[r²SCAN] Cr4PuS8 (R-3m): energy of formation = -1.19 eV/atom
[r²SCAN] Cu3P8S6Cl3 (Pnma): energy of formation = -0.38 eV/atom
[r²SCAN] LaCeN2 (lanthanum cerium nitride) (R-3m): energy of formation = -1.62 eV/atom
[r²SCAN+U] AgPu(SO4)2 (C2/m): energy of formation = -1.91 eV/atom
[r²SCAN] LaMgAuIn (F-43m): energy of formation = -0.61 eV/atom
[r²SCAN+rVV10] DyHoNBr3 (C2/m): energy of formation = -2.15 eV/atom
[r²SCAN] Na4In3AlSe8 (R-3m): energy of formation = -1.04 eV/atom
[r²SCAN] Ba-Sr-Ag compound Ba12SrAg6 (Im-3): energy of formation = -0.16 eV/atom
[r²SCAN] CeCuSb2 (cerium copper antimonide) (P4/nmm): energy of formation = -0.78 eV/atom
[r²SCAN] Pd-Pt-Cu compound PdPtCu4 (Cmcm): energy of formation = -0.14 eV/atom
[r²SCAN] Ba3In3Ga2 (P63/mmc): energy of formation = -0.54 eV/atom
[r²SCAN+rVV10] Np2O2Cl5 (Cmmm): energy of formation = -2.41 eV/atom